Calculations on intermetallic La3ScSn2 (Immm) with DFT-r2SCAN yield a G of 27.0 GPa, a Young's modulus (Y) of 68.9 GPa, a Poisson ratio (ν) of 0.27, a crystallographic density Dx of 6.00 g/cm³, a bulk modulus B of 49.9 GPa and a Ranganathan–Ostoja-Starzewski anisotropy index of 0.44.
Calculations on SrYRu2Si2 (strontium yttrium ruthenium silicide) (P4mm) with DFT-r2SCAN yield a ruthenium electric field gradient (Vzz) of 8.34 ×10²¹ V/m², a Ru quadrupolar asymmetry parameter ηQ of 0.20, an unsigned quadrupole coupling constant (QCC) of Ru of 92.8 MHz and a position of the highest-frequency peak in the ruthenium NQR spectrum of 27.6 MHz.
Calculations on HfTcFeSb (F-43m) with DFT-r2SCAN yield a volume of 16 A^3/atom.
Calculations on K2NbBr4F2 (C2/m) with DFT-HSE06 yield a calculated energy band gap of 2.6 eV.
Calculations on Rb3Na2CuP2 (rubidium sodium copper phosphide) (P63/mmc) with r2SCAN+rVV10 yield an average electron effective mass of 0.28 mₑ.
With DFT-r2SCAN, we obtain for intermetallic Ca8Mg2Ni (C2/m) a minimum calcium–nickel bond distance d_min of 2.77 Å, a smallest calcium–calcium separation d_min of 3.35 Å and a minimum calcium–magnesium bond distance d_min of 3.39 Å.
Calculations on NaAcSe2 (sodium actinium selenide) (I41/amd) with r2SCAN+rVV10 yield a hole eff. mass (ab plane) of 0.96 mₑ and a hole mass parallel to the c-axis of 7.2 mₑ.
Calculations on K2Pt(CN)4I2 (P21/c) with DFT-r2SCAN yield an average electron effective mass of 1.10 mₑ.
Calculations on intermetallic TaCuSn2 (P4/nmm) with DFT-r2SCAN yield a σ_abs/V for a small spherical nanoparticle in water at λ = 400–700 nm of 9.6 μm²/μm³ and a σ_abs/V for a small spherical nanoparticle in water at λ = 700–1350 nm of 2.8 μm²/μm³.
Calculations on BaCd2F7 (barium cadmium fluoride) (I4/mmm) with DFT-r2SCAN yield a barium electric field gradient (Vzz) of -3.21 ×10²¹ V/m², a Ba quadrupolar asymmetry parameter ηQ of 0.00, an unsigned quadrupole coupling constant (QCC) of Ba of 18.3 MHz, a position of the highest-frequency peak in the barium NQR spectrum of 9.16 MHz, a cadmium electric field gradient (Vzz) of 0.97 ×10²¹ V/m² and a Cd quadrupolar asymmetry parameter ηQ of 0.00.
With r2SCAN+U, we obtain for K2Cr3Cl2F6 (P21/c) an average QTAIM charge of K of 0.89 e, an average QTAIM charge of Cr of 1.56 e, an average QTAIM charge of Cl of -0.82 e and an average QTAIM charge of F of -0.80 e.
Calculations on intermetallic CaRhAl4 (Pmma) with DFT-r2SCAN yield a plasma frequency of 3.86 eV, an rms band velocity at the Fermi level of 6.34 ×10⁵ m/s, a ρ0 × λ of 22.6 ×10⁻¹⁶ Ω m², a minimum unscreened plasma frequency of 3.28 eV, a maximum plasma frequency of 4.74 eV and a figure of merit ρλ along the optimal transport axis of 15.9 ×10⁻¹⁶ Ω m².
Calculations on intermetallic ZrTiAl (Cmcm) with DFT-r2SCAN yield a ΔEf of -0.4 eV/atom.
Calculations on DyNiP (P63/mmc) with DFT-r2SCAN yield a nickel electric field gradient (Vzz) of 5.41 ×10²¹ V/m², a Ni quadrupolar asymmetry parameter ηQ of 0.00, an unsigned quadrupole coupling constant (QCC) of Ni of 21.2 MHz, a position of the highest-frequency peak in the nickel NQR spectrum of 10.6 MHz, a phosphorus electric field gradient (Vzz) of -0.42 ×10²¹ V/m² and a P quadrupolar asymmetry parameter ηQ of 0.00.
With r2SCAN+rVV10, we obtain for C14H24Cl12MnN8Nb6 (Fm-3m) a position of the highest-frequency peak in the chlorine NQR spectrum of 8.21 MHz.
With DFT-r2SCAN, we obtain for intermetallic Sc6CoIr5 (Cmmm) a saturation magnetisation μ_0M_s of 0.025 T and a DOS spin polarization at EF of 34 %.